Computed values

r2SCAN run on Se solute at the Σ9(114)[1-10] STGB in bcc Mo, most stable solute configuration, Γ = 1/0.84 atoms/nm² finished: nearest Mo neighbor distance of the Se solute = 2.52 Å, Bader partial charge of the Se impurity atom = -1.07 e, V_Vor(Se solute) = 14.9 Å^3